formula & space group & system & method & remark & result \\
\hline
rocksalt TiC & - & substitutional Hf on the Ti site (HfTi) & PBEsol & not checked against measurements & change in formation energy at a hydrostatic volume change of -1.5% 130 meV; change in formation energy at a hydrostatic volume change of +1.5% -125 meV; change in formation energy at -2% biaxial strain in the (001) plane 292 meV; change in formation energy at +2% biaxial strain in the (001) plane -236 meV; change in formation energy at -1% strain under uniaxial stress along [100] 57 meV; change in formation energy at +1% strain under uniaxial stress along [100] -51 meV \\
bare C54-TiSi2(001) & - & reaction Ru(EtCp)(NC4H4) → Ru(EtCp)* + NC4H4* (Ru(EtCp)(NC4H4) = (ethylcyclopentadienyl)(pyrrolyl)ruthenium), 1.57 nm² cell & r²SCAN+rVV10 & the slab has a lower form & Ru-N distance at the transition state (a bond that the reaction breaks) 2.85 Å; Ru-C distance at the transition state (a bond that the reaction breaks, shortest of 4) 3.51 Å; Ru-C distance at the transition state (a bond that the reaction breaks, longest of 4) 4.60 Å; lower bound on the transition state's imaginary frequency 130 cm-1 \\
oxygen vacancy with incorporated hydrogen near the interface between amorphous HfO₂ and the amorphous In₂O₃ beneath it & - & distance from interface 1 into the amorphous In₂O₃: 6.5 Å & r2SCAN & one site in one model; a lower structure may be missing; the passivant doesn't stay bonded at the defect; a nearby site is lower; a lower state of another sort isn't counted; its depth differs with its charge; not checked against measurements & passivation reaction energy (negative if exothermic) exchanging atoms with H2 molecules (Fermi level at mid-gap of amorphous In2O3) -2.10 eV \\
gaseous SiMe(NMe2)3 & - & name: tris(dimethylamino)(methyl)silane & B2GP-PLYP-D3(BJ)//ωB97X-D3(BJ) & not checked against measurements & vertical ionization energy 7.66 eV; adiabatic ionization energy 7.13 eV \\
wurtzite GaN & #186 & N-site vacancy next to substitutional B on the Ga site (VN–BGa), lowest-energy configuration for each charge state & DD-r²SCAN & its two charges lie on unlike sites or axes; not checked against measurements & transition level above valence band (+3/+1) 0.91 eV; pressure coefficient of the transition level's height above the valence band (+3/+1) -38 meV/GPa; pressure coefficient of the transition level's depth below the conduction band (+3/+1) 76 meV/GPa \\
surface reaction SiH₂OC(CH₃)(CHC(CH₃)(O))_ads → acac_ads + SiH₂_ads on Ru(101̄5) & - & acac: acetylacetonate & optB88-vdW//rev-vdW-DF2 & the same calculation in rev-vdW-DF2 missed its lab check; only an estimate, as no saddle converged & activation barrier from the adsorbed reactant 0.30 eV \\
Si-N bond breaking by H2O (aqueous, Si3N4 cluster model Si(OH)₃-NHSi(OH)₃) & - & extra explicit H2O: 3, medium: pure water, path: associative, not the lowest found & r²SCAN-D4/SMD//B3LYP-D4 & this method missed its lab check; ωB97M-V's Si-N barriers are far below those from measured etch rates & Gibbs energy barrier at 25 °C (largest rise from the reactants or any minimum reached first) 55.9 kJ/mol \\
a-SiO₂ slab with 4.1 surface OH per nm² & - & reaction O-H* + TiI4 → O-TiI3* + HI, 1.45 nm² supercell & rev-vdW-DF2//r²SCAN+rVV10 & r2SCAN+rVV10 missed its lab check on barriers; a lower path may exist; one patch of a glass that a learned potential made; the slab has a lower form & activation barrier (from the adsorbed state) 0.28 eV; transition-state energy (relative to the separated reactants) -0.28 eV \\
amorphous 2:2:1 indium-gallium-zinc oxide & - & O atom (bonded to 3 In at 2.06 to 2.11 Å), quenched structure 7, no defects & LAK on r²SCAN geometries & such values missed their lab check; a learned potential made the glass & quadrupole coupling C_Q of ¹⁷O 3.95 MHz \\
loss of one H atom from adsorbed Rh(CH₂CHCH₂)(CO)₂ to the Al/Rh-terminated RhAl(110) surface, leaving Rh(CH₂CHCH)(CO)₂* and H* & - & - & harmonic transition-state theory on RPBE//rev-vdW-DF2 & - & log10 of the forward rate constant in s⁻¹ (200 °C) 0.4; log10 of the forward rate constant in s⁻¹ (300 °C) 2.7; log10 of the forward rate constant in s⁻¹ (400 °C) 4.2; log10 of the backward rate constant in s⁻¹ (300 °C, per site at unit coverages) 3.7; log10 of the reaction probability per collision from the gas (300 °C) -3.6 \\
neutral loss of NH₃ on electron ionization of gaseous Ru(CO)(NH₃) (products: Ru(CO)⁺ + NH₃ + 2 e⁻) & - & - & r²SCAN-D4//ωB97X-D3(BJ) & not checked against measurements & thermochemical threshold energy at 0 K 9.04 eV \\
AuAl & #11 & beta = 92° & RPBE + defect scattering theory & not checked against measurements; this defect holds the excess only below a site fraction of about 4e-05 at 400 °C & residual resistivity per at.% of excess Al (dilute limit, with Au vacancy as the compensating defect, at the 2e Au site whose nearest neighbor is Al at 2.59 Å) 14.4 μΩ cm \\
hydrogenated amorphous carbon with 36 atomic percent hydrogen (simulated as C₉₆H₅₄) & - & reaction C=C + H2O → C(OH)-CH of one molecule with one C=C bond, at one 1.34 Å bond picked as typical, with the attacked C bonded to 1 H and 2 C, and the double bond's other C to 1 H and 2 C at angles of 119° and 121° to the bond, before the molecule comes & r²SCAN+rVV10 & the glass is a bond-switching model & Bader charge of the attacked C -0.23 e; Bader charge of the double bond's other C 0.11 e \\
first transition state in the aqueous cleavage of the Si-Si bond of Si(OH)3-SiH3 (a cluster model of silicon) by F⁻ with NH4⁺ & - & 3 further explicit waters, etchant at 1 mol/L, its parts already together, associative path; at this point: Si-F forms & ωB97M-V/SMD//B3LYP-D4 & - & Si-Si Wiberg bond order (bond to the leaving group) 0.90; intrinsic atomic orbital charge on the central Si 1.55 e; intrinsic atomic orbital charge on the leaving Si 0.30 e; Si-F Wiberg bond order (forming bond) 0.08 \\
the gas-phase silylation ZnCl2 + SiHCl3 → Zn(SiCl3)Cl + HCl & - & - & r²SCAN-D4//ωB97X-D3(BJ) & not checked against measurements & reaction enthalpy at 298 K 87.3 kJ/mol \\
gas-phase dissociative ionization e⁻ + Ru(PMe3) → Ru + PMe3⁺ + 2 e⁻ & - & - & CCSD(T)//ωB97X-D3(BJ) & not checked against measurements; an atom's spin-orbit lowering may be too small & thermochemical threshold energy at 0 K 9.46 eV \\
β-Ga₂O₃ & #12 & substitutional Mg on the Ga site (MgGa), charge 0, spin 1/2, on the Ga site with 6 O at a mean 2.00 Å, about C1 symmetry, nucleus: Mg with 6 O at 1.98 to 2.15 Å, part of the defect, 2.15 Å from the atom with the most spin & PBEsol on HSE06 geometries & - & quadrupole coupling eQVzz/h of ²⁵Mg 4.94 MHz; net spin on the atom (in its Voronoi cell) -0.003 electrons \\
amorphous 4:2:3 indium-gallium-zinc oxide & - & O atom (bonded to 2 In and 1 Ga at 1.84 to 2.20 Å), quenched structure 1, no defects & LAK on r²SCAN geometries & such values missed their lab check; a learned potential made the glass & quadrupole coupling C_Q of ¹⁷O 5.08 MHz \\
ordered Hf₀.₅Zr₀.₅O₂ & #7 & substitutional Cu on the Hf site (CuHf), net magnetization 2 μB (q = -1), 1 μB (q = -2) & HISS & the host also self-traps holes; such values missed their lab check & vertical emission energy if radiative (hole capture at charge -2) 0.60 eV; vertical photoionization energy (hole release from charge -1) 2.76 eV \\
interstitial H in amorphous In-Ga oxide (In:Ga = 2:1) & - & 180-atom sample no. 5 & HSE06 (relaxed in HSE06) & a learned potential made the glass; the activation energy is too high, to judge by measurements & long-range migration barrier from the deepest site (charge +1) 1.21 eV \\
gas-phase dissociative ionization e⁻ + CH3C≡CH → C2H + CH3⁺ + 2 e⁻ & - & parent molecule: propyne & CCSD(T)//ωB97X-D3(BJ) & - & thermochemical threshold energy at 0 K 15.19 eV \\
initially clean Pt(111) after adsorption of 7.5 Br atoms per nm² & - & 0.80 nm² surface cell & r²SCAN+rVV10 & a rebuilt layer, which a real surface needn't reach; r2SCAN+rVV10's magnetism here may be an artefact; this method missed its lab check on level shifts & work function 5.52 eV; change in work function from the unmodified surface -0.28 eV \\
Cl occupying the oxygen site in underdense a-InGaZnO₄ (ρ = 4.75 g cm⁻³) & - & O site originally coordinated by Ga (1.82 Å) and two In (2.06, 2.11 Å), EF at the CBM, referenced to ½Cl₂ and ½O₂ & HSE06 & a learned potential made the glass; not checked against measurements; one site in one model; the ion has left its site, so it's more like an interstitial near a neutral vacancy & formation energy (charge -1) 2.08 eV \\
wurtzite Al₀.₇₅Sc₀.₂₅N doped with 8.33% B on the cation sites & - & (0001)-oriented film at -2% biaxial strain, single Al₃₂Sc₁₂B₄N₄₈ special quasirandom structure & r²SCAN+rVV10 & - & effective coordination number of N 3.2; mean bond length of N 1.822 Å \\